{"compound": "polar Pca2₁ phase of Hf0.5Zr0.5O2 with 6.25 cat.% Gd and compensating vacancies on 1.56% of O sites", "system": "(111) film at 0% biaxial strain, one quasi-random Hf15Zr15Gd2O63 cell, uniform polarization reversal with oxygen crossing the cation planes, through Pbcm", "method": "r2SCAN+rVV10", "remark": "not checked against measurements", "activation barrier for ferroelectric switching [meV per formula unit]": 144.0, "energy offset of the reversed-polarization state from the starting state, without dopant migration [meV per formula unit]": 4.0, "spontaneous polarisation along c, taken as half the switched charge [μC/cm2]": 66.0, "out-of-plane spontaneous polarization [μC/cm2]": 38.4}
{"compound": "amorphous In-Ga-Zn oxide (In:Ga:Zn = 1:3:6)", "system": "O atom (neighbours Ga at 1.80 Å (which has 3 O), Ga at 1.85 Å (3 O), Zn at 2.03 Å (4 O); 2.58 Å from the defect) at an O vacancy holding one H (charge -1; as H on metal; the missing O was bonded to 1 Ga and 3 Zn; nearest metals Ga at 1.8 Å, Zn at 1.9 Å, Zn at 2.2 Å, Zn at 2.6 Å and Zn at 3.3 Å)", "method": "LAK on r2SCAN geometries", "remark": "such values missed their lab check; a learned potential made the glass; metals trap two of the electrons, and in HSE06 such forms are almost never as stable as charge +1", "electric quadrupole coupling constant C_Q of the O-17 nucleus [MHz]": 3.90, "asymmetry parameter η of the electric field gradient tensor": 0.68}
{"compound": "monoclinic HfO2", "space_group": "P21/c", "system": "Na on Hf's site, net spin 2 μB at charge +1 and 1 μB at charge 0", "method": "HSE06", "remark": "the same atoms are lower as another defect; from an extrapolated curve; such barriers missed their lab check, and real ones can be far lower", "Marcus electron-capture barrier, q = +1 [eV]": 2.41}
{"compound": "the aqueous equilibrium [HfF5(H2O)2]⁻ + F⁻ ⇌ [HfF6]²⁻ + 2 H2O", "method": "r2SCAN-D4/SMD//B3LYP-D4 with no outer waters", "remark": "the same calculation in ωB97M-V/SMD missed its lab check; the method's mean absolute error on like measurements is 8.8 log units", "log10 of the stability constant at 25 °C": 20.3}